- Zn2Ag2Sr3Sb4 (P-3m1), [1-100], [0001] shear strain component = +2.25%: DFT-r2SCAN theoretical energy band gap 0.0 eV
- Ni3Fe (Pmmn), -3% biaxial strain in the (001) plane: AM05 theoretical energy band gap 0.0 eV